First-principles data

| crystal | symmetry | case | method | remark | surface energy [J/m2] |
|---|---|---|---|---|---|
| K2HOBr | P21/m | (100) slab, d_slab = 12.6 Å | SG4 | - | 0.2 |
| Mg2Pt4Pd2B | I4/mmm | (101) slab, d_slab = 4.6 Å | r2SCAN | - | 1.6 |
| RbAuS2 | P4/mbm | (100) slab, d_slab = 15.3 Å | rev-vdW-DF2 | doubtful: it includes the strain energy of another functional's geometry | 0.3 |
| RuSeTe | P21/c | (100) surface, 12.3 Å film | PBEsol | doubtful: this method may have relaxed the cell to another structure than the given one | 0.8 |
| ZnVO3 | P-1 | (001) slab, d_slab = 10.0 Å | PET-OMat-S (machine-learned potential) | - | 0.4 |
| CaPd4In2 | P42/mnm | (100) slab, d_slab = 11.7 Å | PBEsol | - | 1.2 |
| Ru5Pt2 | Immm | (010) slab, d_slab = 7.6 Å | r2SCAN | - | 2.9 |
| β-LiSn | - | (001) slab, d_slab = 4.3 Å | PET-MAD-S 1.6 (machine-learned potential) | - | 0.4 |
| La3GeS2 | Immm | (001) surface, 18.8 Å film | PET-OMat-S (machine-learned potential) | - | 0.7 |
| Na2TiO3 | C2/c | (001) slab, d_slab = 5.0 Å | r2SCAN | - | 0.9 |
| TiAg2 | P6/mmm | (10-11) slab, d_slab = 8.9 Å | r2SCAN | - | 1.4 |
| Y3NiGa3Sn2 | P-62m | (10-10) slab, d_slab = 6.2 Å | PBEsol | - | 1.0 |